DFT results

[transition-state theory on rev-vdW-DF2//r2SCAN+rVV10] Si(100)-(2×1), with one H on each dimer atom, carrying the product of Ru(dmbd)(CO)3 → Ru(dmbd)(CO)2* + CO, H2 adsorbed, 1.18 nm² supercell (remark: not checked against measurements): lg(k_des/s⁻¹), molecular desorption, T = 150 °C = 12.8, lg(k_des/s⁻¹), molecular desorption, T = 250 °C = 12.8, lg(k_des/s⁻¹), molecular desorption, T = 350 °C = 12.7, lg(k_des/s⁻¹), molecular desorption, T = 450 °C = 12.7
[transition-state theory on r2SCAN+rVV10] clean Cu(111), bis(hexafluoroacetylacetonato)copper adsorbed on a full inhibitor layer of butanethiol (bound by BuSH → C4H9S* + ½ H2; 6.1 per nm²), less one molecule per cell,, 1.48 nm² supercell (remark: not checked against measurements; the adsorbed precursor is ionized, so this holds only at about one per cell; with estimated vibrations): Ea(molecular desorption, 250 °C) in the Arrhenius rate law = 1.04 eV, log10(ν_des / s⁻¹) for desorption of the intact molecule at 250 °C = 18.8, lg(k_des/s⁻¹), molecular desorption, T = 150 °C = 6.4, lg(k_des/s⁻¹), molecular desorption, T = 250 °C = 8.8, lg(k_des/s⁻¹), molecular desorption, T = 350 °C = 10.4
[transition-state theory on optB88-vdW//r2SCAN+rVV10] clean Ru(0001), reaction C4H10N* → C4H9N + H* at a full inhibitor layer of butylamine (bound by BuNH2 → C4H10N* + ½ H2; 2.5 per nm²), 1.57 nm² supercell (remark: r2SCAN+rVV10 missed its lab check on layers' densities and losses; faster ways of decomposing weren't searched; the loss may only thin the layer): log10 of the net turnover frequency in s⁻¹ at 150 °C, neglecting competing reactions = 1.1, log10 of the net turnover frequency in s⁻¹ at 250 °C, neglecting competing reactions = 4.6, log10 of the net turnover frequency in s⁻¹ at 350 °C, neglecting competing reactions = 6.8, log10 of the net turnover frequency in s⁻¹ at 450 °C, neglecting competing reactions = 8.3
[transition-state theory on r2SCAN+rVV10] clean Mo(110), Mo(CO)6 adsorbed on a full inhibitor layer of N,N-dimethylaniline (bound by PhNMe2 → C8H10N* + ½ H2; 2.0 per nm²), 1.54 nm² supercell (remark: not checked against measurements; with estimated vibrations): Ea(molecular desorption, 250 °C) in the Arrhenius rate law = 0.51 eV, log10(ν_des / s⁻¹) for desorption of the intact molecule at 250 °C = 16.4, lg(k_des/s⁻¹), molecular desorption, T = 150 °C = 10.4, lg(k_des/s⁻¹), molecular desorption, T = 250 °C = 11.5, lg(k_des/s⁻¹), molecular desorption, T = 350 °C = 12.3